## HgGeSe (space group Pmn21), (110) surface, 16.6 Å film
TASK results
ionization potential (IP): 4.62 eV

## tetragonal Mg4Ga2N (space group No. 141), neutral N_i center, 28-atom cell
BEEF-vdW results
density of states within about 0.4 eV of the Fermi energy: 0.200 states/eV per atom

## In6NAs5 (space group P3m1), neutral In-on-As antisite (site 5 of 5), 36-atom cell
hybrid DFT (HSE06) results
theoretical electronic gap between occupied and empty levels: 0.000 eV

## orthorhombic Sn3SiGe4 (space group No. 38)
DFT (PBEsol) results
density of states within about 0.4 eV of the Fermi energy: 0.113 states/eV per atom

## trigonal Ni4Co8PdPt3 (space group No. 156)
DFT (r2SCAN) results
magnetic moment per atom: 1.16 μ_B/atom

## Sc4Ir2Au (space group R-3m), Cd substituting for Au, 1 in 4
AM05 results
remark: doubtful: it includes the strain energy of another functional's geometry
substitutional energy: 1.20 eV

## tetragonal V5B2Ge (space group No. 140), neutral B_i center, 32-atom cell, from the pure elements
hybrid DFT (HSE06) results
remark: doubtful: it includes the strain energy of another functional's geometry
defect formation enthalpy ΔH_f: 1.09 eV

## Ti (space group P6/mmm), Nb substituting for Ti (11-fold site), 1 in 48
vdW-DF2 results
density of states within about 0.4 eV of the Fermi energy: 1.265 states/eV per atom

## rhombohedral Co2NiCu2 (space group No. 166)
EAM (force field) results
atomic volume: 11.4 Å³/atom

## MnBeSe2 (space group P-4m2)
WC results
magnetic moment per atom: 1.25 μ_B/atom

## orthorhombic SnGe3(110) surface (space group No. 25), 10.6 Å film, hydrogen-capped
DFT (r2SCAN) results
surface energy referenced to the bulk and molecular H2: 0.442 J/m²

## rhombohedral Pb8S3SeTe4 (space group No. 166), neutral V_Pb center (next to 3 S and 3 Te), 32-atom cell, from the pure elements
DFT (r2SCAN) results
defect formation enthalpy ΔH_f: 2.39 eV

## orthorhombic VWAsP(010) surface (space group No. 31), 17.1 Å film
hybrid DFT (HSE06) results
remark: doubtful: it includes the strain energy of another functional's geometry
γ_surf: 2.20 J/m²

## tetragonal Zn3S2Se (space group No. 119)
hybrid DFT (HSE06) results
theoretical maximum bandgap in the neighbourhood of the Fermi energy: 2.943 eV
theoretical electronic gap between occupied and empty levels: 2.943 eV

## trigonal TiTa2WN4(11-20) surface (space group No. 156), 5.8 Å film
DFT (r2SCAN) results
γ_surf: 3.04 J/m²

## Si2CGe (space group Pmc21)
mBEEF results
density of states within about 0.4 eV of the Fermi energy: 0.068 states/eV per atom

## tetragonal TiIn3 (space group No. 139)
hybrid DFT (HSE06) results
density of states within about 0.4 eV of the Fermi energy: 0.392 states/eV per atom

## scheelite-type YVO4, neutral vanadium antisite on the Y site, 24-atom cell
OFR2 results
total spin magnetic moment of the cell: 2 μ_B
maximum site-projected spin moment: 1.785 μ_B

## tetragonal Cs2ZnSnTe4 (space group No. 121)
DFT (PBEsol) results
electron effective mass m*: 0.36 m0

## pyrite-type PdN2, Cu_Pd center, 1 in 16
DFT (PBEsol) results
remark: doubtful
substitutional energy: 0.48 eV

## tetragonal MoGa3 (space group No. 136)
DFT (r2SCAN) results
a-axis lattice constant: 6.485 angstrom
c-axis length: 7.371 angstrom

## Mg7Au (space group Fm-3m), neutral N interstitial, 64-atom cell
HISS results
remark: doubtful: the cell's symmetry or starting geometry may have kept it from a lower structure
density of states within about 0.4 eV of the Fermi energy: 0.350 states/eV per atom

## HfNb2P (space group Cmcm), Ti substituting for Hf, 1 in 6
MS-PBEl results
remark: doubtful: it includes the strain energy of another functional's geometry
substitutional energy: 0.33 eV

## Mg8Bi (space group I4/mmm), neutral Bi vacancy, 72-atom cell
DFT (r2SCAN) results
density of states within about 0.4 eV of the Fermi energy: 0.386 states/eV per atom

## Ir2PtAl2Co (space group I4/mmm)
PET-OMat-S (machine-learned potential) results
atomic volume: 13.8 Å³/atom

## ZrTiSe2Te2, neutral Ti_Te center in a sheet, 36-atom cell
hybrid DFT (HSE06) results
remark: doubtful
theoretical maximum bandgap in the neighbourhood of the Fermi energy: 0.263 eV

## tetragonal Ca3In12Sn (space group No. 123), Pb_In center (site 3 of 5), 1 in 24
SevenNet-l3i5 (machine-learned potential) results
substitutional energy: 0.05 eV

## monoclinic Sc6Sb5Te (space group No. 12)
PET-MAD-S 1.6 (machine-learned potential) results
ΔE_f: -1.19 eV per atom

## cubic ScPtAgIn (space group No. 216)
DFT (r2SCAN) results
theoretical band gap: 0.00 eV

## VPd2Au (space group R3m)
MACE-MPA-0 (machine-learned potential) results
K_0: 146 GPa

## hexagonal CaAlAsO(11-20) surface (space group No. 186), 7.8 Å film
DFT-LDA results
electron affinity: 2.66 eV

## monoclinic AsTe2 (space group No. 4), neutral V_As center (site 1 of 2), 36-atom cell
rVV10 results
density of states within about 0.4 eV of the Fermi energy: 0.463 states/eV per atom